1. InGaAs2 in I-42d, temperature: 300, bands: hse06, doping: 19: r2SCAN's bands fitted to HSE06's (with spin-orbit coupling) band gap E_g used in the calculation (HSE06 including spin–orbit interaction, overlap counted as negative) 0.72 eV